1. NaSi2As2 (C2/m): r²SCAN atomic volume 22.8 Å³ per atom
2. RhBe (Pm-3m): r²SCAN volumetric mass density 8.80 g cm⁻³, E<sub>compound</sub> − E<sub>competing</sub> phases -70 meV per atom, cohesive energy 5.25 eV per atom, Fermi-level density of states 0.62 per eV per atom; vs measured: density = 9.036 g/cm³ (X-ray density)
3. lutetium gold chloride (LuAu<sub>3</sub>Cl<sub>6</sub>) (R-3): r²SCAN volumetric mass density 6.17 g cm⁻³, cohesive energy 3.42 eV per atom
4. wurtzite MgTe: r2SCANh theoretical E<sub>g</sub>^dir 3.65 eV, volumetric mass density 3.75 g cm⁻³; vs measured: band gap = 3.49 eV (β, wurtzite, direct), density = 3.85 g/cm³ (wurtzite)